Q: What does HSE06 ΔSCF on r²SCAN+rVV10 geometries give for a surface Hf atom (bonded to 6 O, and to F of the adsorbate; 1.2 Å below the adsorbate-free surface's top heavy atom) beside intact adsorbed hexafluorobutadiene on clean monoclinic HfO$_{2}$(001) surface (at a coverage of 0.95/nm²) (remark: its lab check passed, but had no case like this; the surface is metastable, as it has a lower form; its calibration, in a metal, may not carry over; at best metastable, as a reacted form is lower; a bond of the surface opens; less sure for a transition metal in a compound)?
A: The Hf 4f7/2 BE (vs. E$_{vac}$ of the adsorbate-free surface, one-point calibration to experiment) is 22.39 eV.